Calculated properties

amorphous indium-zinc oxide (1:3 In:Zn), O atom (bonded to 2 In and 2 Zn; 3.53 Å from the defect) at interstitial H (charge +1; as a hydroxyl; nearest metals Zn at 2.3 Å, In at 2.5 Å, In at 2.5 Å, In at 2.7 Å and In at 2.8 Å) by r²SCAN (remark: such values missed their lab check; a learned potential made the glass) -> C_Q(¹⁷O) -2.68 MHz, η (EFG) 0.55
Mo in Im-3m, ordered alloy with zirconium at a site fraction x = 1/16 on the molybdenum sublattice, charge-neutral Mo15Zr cell with Pm-3m symmetry, uniaxial tensile loading along [100], all other stress components relaxed to zero by r²SCAN (remark: not checked against measurements; earlier instabilities weren't tested) -> ideal tensile strength σ_ideal at the first Cauchy stress maximum 28.7 GPa, ε_eng at peak tensile stress 12.5 %, relative change in ideal tensile strength (ITS) compared with the undoped material -9.1 %
amorphous SiO2 with 4.1 OH groups/nm², C atom (in a molecule with no bond to the surface; bonded to 2 H, N and C; one of 2 alike) of intact adsorbed HNEt2, adsorbed at an areal density of 0.69/nm² by r2SCAN on r2SCAN+rVV10 geometries (remark: one small patch, and a learned potential made the glass; the surface is metastable, as it has a lower form; at best metastable, as a reacted form is lower) -> ground-state partial charge on C from Bader analysis 0.37 e, final-state Bader charge of C, including the core-hole charge -0.74 e, increase in the adsorbate's Bader electron population with the core hole (an overestimate of the charge transfer) 0.08, range of initial-state C 1s core-level shifts among like atoms (max − min) 0.15 eV
peracetic acid oxidation of the Ge–Ge bond of the Ge model cluster Ge(OH)F2–GeH3 in water, 3 additional explicit waters, etchant concentration 1 mol L⁻¹, via a stepwise oxidation mechanism, not the lowest route located by ωB97M-V/C-PCM//B3LYP-D4 (remark: this method missed its lab check; probably too high, as this functional overestimates saddles with a long O-O bond; ωB97M-V's barriers for Ge and SiGe are far above those from measured etch rates) -> Gibbs free energy of activation ΔG‡ at 25 °C for the greatest climb from the reactants or any previously reached minimum 90.6 kJ mol⁻¹
C in Fd-3m, substitutional niobium dopant (NbC), total magnetic moment 0 μB for q = +1 and 1 μB for q = 0 by r²SCAN (remark: this method missed its lab check) -> trap level E_t − E_v (+/0) 1.96 eV, trap depth E_c − E_t (+/0) 2.40 eV
NbC in Fm-3m, Cl migration by the interstitial mechanism, at rest Cl takes a site of C and pushes that atom out, under 1 bar each of HCl and H2, as if the solution stayed dilute and no compound formed by PBEsol + harmonic transition-state theory on rescaled r2SCAN geometries and vibrations (remark: not checked against measurements; the defect's cell may have distorted, which slightly raises its energy; the small cell strains the interstitial, raising its energy; the small cell strains the saddle, raising its energy; a lower path may have been missed; reaching this path from the most stable site may cost more) -> common logarithm of the permeability coefficient in atoms per metre per second at 100 °C -140.2, common logarithm of the permeability coefficient in atoms per metre per second at 400 °C -70.1, common logarithm of the permeability coefficient in atoms per metre per second at 800 °C -37.5
amorphous oxide with a metal composition of In:Ga:Zn = 1:1:2, O atom (bonded to 1 In and 3 Zn; 3.83 Å from the defect) at interstitial H (charge -1; as a hydroxyl; nearest metals Zn at 2.5 Å, Zn at 2.6 Å, Ga at 2.7 Å, In at 2.9 Å and Zn at 3.0 Å) by r²SCAN (remark: such values missed their lab check; a learned potential made the glass; metals trap two of the electrons, and in HSE06 such forms are almost never as stable as charge +1; includes a lasting rearrangement of the glass) -> C_Q(¹⁷O) 2.34 MHz, η (EFG) 0.49
aqueous cleavage of the Si-As bond of SiF3-AsH2 (a cluster model of arsenic-doped silicon) by HF, associative pathway, 3 additional explicit waters, etchant concentration 1 mol/L by PBE0-D3(BJ)/SMD//B3LYP-D4 (remark: this method missed its lab check; a structure keeps a stray imaginary mode) -> G_rel of the product complex (25 °C, reference: infinitely separated reactants) -57.0 kJ mol⁻¹
bilayer of H-WSeTe (Te-W-Se from the bottom) on H-WSeTe (Se-W-Te from the bottom) sliding from AbA BcB to AbA CaC stacking, bottom-up stacking notation, uppercase anions by LDA (remark: not checked against measurements) -> E_DW (shear wall, FK model) 1.009 eV/nm, line energy of a tensile domain wall in the Frenkel-Kontorova model 1.554 eV/nm, tensile domain wall thickness in the FK model 5.99 nm
antiparallel bilayer of GaSe-type AlSe on SnS2 in AbC CbbC stacking, site letters run upward, cations lowercase and anions uppercase, layers constrained to equal in-plane lattice constants by rev-vdW-DF2 (remark: not checked against measurements) -> ΔV (top vacuum − bottom vacuum) 53.2 mV
alpha-Al2O3, substitutional manganese on the aluminum site (MnAl), total magnetic moment 4 μB for q = 0 and 5 μB for q = -1 by r²SCAN (remark: such energies were too low in their lab check) -> E_em^vert (e⁻ capture, initial q = 0) 2.15 eV, vertical photoionization energy for electron emission from charge state -1 5.21 eV, vertical emission energy for radiative capture of a hole by the defect in charge state -1 1.94 eV, E_opt (vertical), hole photoionization to the valence band from charge 0 5.00 eV
β-Ga2O3, substitutional tungsten on the gallium site (WGa), charge +1, spin 1, on the Ga site with 6 O at a mean 2.00 Å, about C1 symmetry, nucleus: Ga with 6 O at 1.92 to 2.08 Å, 3.1 Å from the atom with the most spin by DD-PBE0 on HSE06 geometries -> ⁶⁹Ga quadrupole coupling constant 11.3 MHz, N↑ − N↓ in the atom's Voronoi cell 0.014 electrons
amorphous In-Ga oxide (In:Ga = 1:1), O atom (bonded to 2 In and 1 Ga; 3.07 Å from the defect) at an O vacancy (charge 0; the missing O was bonded to 3 In and 1 Ga; nearest metals Ga at 1.5 Å, In at 2.0 Å, In at 2.4 Å, In at 2.5 Å and Ga at 3.5 Å) by r²SCAN (remark: not checked against measurements; a learned potential made the glass; with the core hole its sign may differ) -> initial-state chemical shift of the O 1s binding energy from its mean in the defect-free film -0.10 eV, initial-state ΔBE(O 1s) vs. the same atom without the defect 0.06 eV
amine-functionalized monoclinic HfO2(001) bearing 3.8 bridging NH2 and 3.8 bridging OH groups per square nanometer, O atom (bonded to N of the surface) of reacted O3 (split into HO2 (with H from the slab, on Hf) and H2NO (with NH2 from the slab, with no bond to the surface)), adsorbed at an areal density of 0.95/nm² by r2SCAN ΔSCF on r2SCAN+rVV10 geometries (remark: its lab check passed, but had no case like this; the surface is metastable, as it has a lower form; other products may be lower; less sure, as electrons probably drifted into a level that the hole pulls down) -> O 1s BE (vs. E_vac of the adsorbate-free surface, one-point calibration to experiment) 537.26 eV, ΔBE(O 1s) vs. the substrate peak 2.55 eV, relaxation contribution to the O 1s chemical shift with respect to the substrate peak 0.71 eV
wurtzite GaN co-doped with Sr (25% of cation sites) and Si (25% of cation sites), unstressed, disorder represented by a single Ga24Sr12Si12N48 quasirandom cell by HSE06 on r2SCAN+rVV10 geometries (remark: this method missed its lab check) -> theoretical VBM–CBM gap (counting any defect levels) 2.00 eV
Ge(111) surface with each topmost Ge atom bonded to one H atom, etch step (*Ge)SiH2(OH) + HF(g) → *GeH + SiH2F(OH)(g) (HF breaking the last Si-Ge back bond), simulation cell of 1.25 nm² by r2SCAN+rVV10 -> ZPE correction to E_a (adsorbed state → TS) -0.12 eV, vibrational zero-point correction to the saddle-point energy relative to the infinitely separated reactants -0.03 eV, ZPE(adsorbed reactant state) − ZPE(separated reactants) 0.08 eV, zero-point contribution to ΔE_rxn from separated reactants to separated products 0.01 eV
protonolysis reaction SiHCl(OCH3)2(g) + CH3OH(g) → SiH(OCH3)3(g) + HCl(g) by ωB97M-V//ωB97X-D3(BJ) -> transmission coefficient κ (Eckart tunneling, highest TS, 100 °C) 1, transmission coefficient κ (Eckart tunneling, highest TS, 200 °C) 1, transmission coefficient κ (Eckart tunneling, highest TS, 300 °C) 1, transmission coefficient κ (Eckart tunneling, highest TS, 400 °C) 1
an As dangling bond (backed by three Ga) with added H near the interface of HfO2 on GaAs(110), 1.1 Å into the GaAs from interface 2, the lower (110) face of GaAs against HfO2 by r²SCAN (remark: one site in one model; a lower structure may be missing; the passivant doesn't stay bonded at the defect; the defect moves or rebonds away from this site; its depth differs with its charge; not checked against measurements) -> binding energy of H relative to a free H atom (positive if bound), charge state -1 before and after binding 1.69 eV
AlN(0001) after 6.0 HF per nm² adsorb on a surface having three Al–OH and one Al–H2O per four top-layer Al atoms, surface area of 1.00 nm² per cell by r2SCAN+rVV10 (remark: a rebuilt layer, which a real surface needn't reach; from a provisional projection; the polar slab has an unscreened field; the starting surface has a lower form) -> F-Al ICOHP (avg.), added F attached to 1 Al -7.26 eV, ICOBI_avg (F–Al) for added F with 1 F–Al bonds 0.56
layered hexagonal (held flat) AlN with Mg on 12.5% of the cation sites and compensating vacancies on 4.17% of the N sites, stress-free, one quasi-random Al42Mg6N46 cell by r2SCAN+rVV10 (remark: not checked against measurements) -> energy relative to the wurtzite phase 130.0 meV per formula unit
4H-SiC in P63mc, Ti on Si's site next to interstitial C, 4H polytype, charge +1, spin 1/2, on the quasi-cubic site of Si, about Cs symmetry, nucleus: C with 1 C at 1.29 Å, 1 Si at 1.78 Å and 1 Ti at 2.07 Å, part of the defect, 1.29 Å from the atom with the most spin by HSE06 (remark: this charge is never the stable one) -> ¹³C hyperfine A-tensor eigenvalue closest to zero 18.5 MHz, intermediate-magnitude principal value of the ¹³C hyperfine tensor -28.7 MHz, A(¹³C) principal value (largest in magnitude) -30.3 MHz, core-polarization correction to the ¹³C Fermi-contact hyperfine coupling -14.5 MHz
additional O atom in a-Cu50Zr50, in one cell, at the highest saddle of the easiest endless path, with nearby atoms Zr 2.11, Zr 2.13, Cu 2.17, Zr 2.28, Zr 2.38 Å away, without zero-point energy by PBEsol on rescaled r2SCAN geometries (remark: not checked against measurements; for H in metallic glasses such barriers are mostly above the measured ones; a learned potential made the glass) -> activation energy for permeation per atom relative to triplet O2 gas -4.08 eV, energy barrier to diffusion E_diff 1.59 eV
θ-TaN(0001), with a full layer of NH in the places of the next N, C atom (in C6H18HfN3; bonded to 3 H and N; one of 6 alike) of the adsorbed product of the step N-H* + Hf(NMe2)4 → N-Hf(NMe2)3* + HNMe2, coverage 1.12 per nm² by r2SCAN on r2SCAN+rVV10 geometries (remark: an idealized termination; the program warned about the relaxation's electronic state; the product may have lower forms) -> ground-state partial charge on C from Bader analysis 0.38 e, range of initial-state C 1s core-level shifts among like atoms (max − min) 0.47 eV
TiN(111) with NH adsorbed at 100% of the lattice positions that the next N atoms would occupy, surface N atom (bonded to H and 3 Ti, and to Ti of the adsorbate; level with the adsorbate-free surface's top heavy atom; one of 2 alike) beside the adsorbed product of the step N-Ti(NEtMe)3* + NH3 → N-Ti(NH2)(NEtMe)2* + HNEtMe (earlier: Ti(NEtMe)4 binds at N-H and loses NEtMe as HNEtMe), adsorbed at an areal density of 1.08/nm² by RPBE ΔSCF on r2SCAN+rVV10 geometries (remark: its lab check passed, but had no case like this; an idealized termination; the product may have lower forms) -> BE(N 1s) relative to the Fermi edge with single-line experimental calibration 396.68 eV, ΔBE(N 1s) vs. the substrate peak -0.54 eV
one B atom on free-standing monolayer h-BN with a 21.8° tilt boundary of pentagons and heptagons, with B-B bonds, relaxed defect asymmetric between its two sides, one designated the upper by HSE06-D3(BJ) on r2SCAN+rVV10 geometries (remark: r2SCAN+rVV10 missed the one such barrier measured; bonds of the sheet break open; the top is no saddle, but the path's highest minimum; only between two bound sites, not for getting free; leaving the opening costs more; changing places with one of the sheet's atoms may be far easier; partly strain, at r2SCAN+rVV10's lattice constant) -> penetration barrier from the landing site, approaching from above 0.69 eV, barrier to pass through the sheet from where it lands, from below 0.00 eV
amorphous In-Ga oxide (In:Ga = 1:2), Ga atom (bonded to 4 O; 3.68 Å from the defect) at an O vacancy (charge +2; the missing O was bonded to 1 In and 2 Ga; nearest metals Ga at 1.7 Å, Ga at 2.0 Å, In at 2.5 Å, Ga at 3.0 Å and Ga at 3.0 Å) by LAK on r2SCAN geometries (remark: such values missed their lab check; a learned potential made the glass) -> gallium-71 quadrupolar coupling C_Q 16.4 MHz
am-In2O3, In atom (with a share of the trapped electrons; neighbours O at 2.07, 2.19 and 2.27 Å; nearest metal In at 3.05 Å; 4.07 Å from the defect) at interstitial H (charge -1; as a hydroxyl; nearest metals In at 2.6 Å, In at 2.7 Å, In at 2.8 Å, In at 2.8 Å and In at 2.9 Å) by r2SCAN ΔSCF (remark: not checked against measurements; a learned potential made the glass; metals trap two of the electrons, and in HSE06 such forms are almost never as stable as charge +1; includes a lasting rearrangement of the glass; without the cell's charged background, about 0.2 eV higher per unit of positive charge) -> XPS chemical shift ΔE_b of the In 3d level relative to its mean in the defect-free film -0.21 eV
Mg_Hf near the a-HfO2/a-InGaZn4O7 interface, z = 0.7 Å into a-HfO2 (z = 0 at interface 1), bonding neighbors: 5 O by TASK (remark: one site in one model; involves a charge at which the stack's own anions bond to each other; the same calculation in HSE06 missed its lab check) -> U_eff (q = 0) 0.64 eV
clean GaAs(110) surface, N atom (in C2H6N; bonded to 2 C, and to Ga of the surface) of the adsorbed product of the step Ti(NMe2)4 → Ti(NMe2)3* + NMe2*, adsorbed at an areal density of 0.74/nm² by PBEsol ΔSCF on r2SCAN+rVV10 geometries (remark: its lab check passed, but had no case like this; the product may have lower forms) -> N 1s BE (vs. E_vac of the adsorbate-free surface, one-point calibration to experiment) 402.40 eV
MoO2Cl2(ads) on a-Ta2O5, OH site density 4.7 /nm², undissociated, 0.79 molecules/nm² by r2SCAN+rVV10 (remark: not checked against measurements; distant slab atoms move, so it may depend on the cell's size; one small patch, and a learned potential made the glass; the surface is metastable, as it has a lower form) -> E_ad (negative values indicate attraction to the surface) -1.59 eV
amorphous indium-zinc oxide (1:2 In:Zn), O atom (bonded to 2 In and 2 Zn; 3.01 Å from the defect) at an O vacancy holding one H (charge +1; as H on metal; the missing O was bonded to 2 In and 2 Zn; nearest metals Zn at 1.9 Å, In at 2.0 Å, Zn at 2.3 Å, In at 2.4 Å and Zn at 3.3 Å) by r²SCAN (remark: not checked against measurements; a learned potential made the glass; without the cell's charged background, about 0.2 eV higher per unit of positive charge; with the core hole its sign may differ) -> initial-state chemical shift of the O 1s binding energy from its mean in the defect-free film 0.25 eV, initial-state ΔBE(O 1s) vs. the same atom without the defect 0.07 eV
amorphous indium-zinc oxide (2:1 In:Zn), O atom (bonded to 2 In and 1 Zn; 3.10 Å from the defect) at two interstitial H from a split H2 (charge 0; as one H on metal and a hydroxyl; the metals nearest to either H are Zn at 1.8 Å, In at 2.0 Å, Zn at 2.5 Å, In at 2.6 Å and In at 2.6 Å) by LAK on r2SCAN geometries (remark: such values missed their lab check; a learned potential made the glass) -> C_Q(¹⁷O) 4.71 MHz